Mg2GeO4 in Fd-3m, P = 10 GPa | HSE06 | effective mass of electrons 0.36 mₑ
Ir4P4Se3S in R3 | SCAN | effective mass of electrons 0.56 mₑ
InSc3O6 in R3 | r2SCAN | effective mass of electrons 0.60 mₑ
C10H10Ru in Pnma | r2SCAN+D3(BJ) | effective mass of electrons 1.35 mₑ